Calculated properties

formula & symmetry & case & method & average nearest-neighbour interatomic distance [angstrom] & vertical distance between the film's topmost and bottommost nuclei [angstrom] & shortest interatomic distance [angstrom] \\
\hline
(10-10) Sc2TiZn6 surface & P6/mmm & film thickness 12.8 Å & r2SCAN & 2.605 & 10.72 & 2.443 \\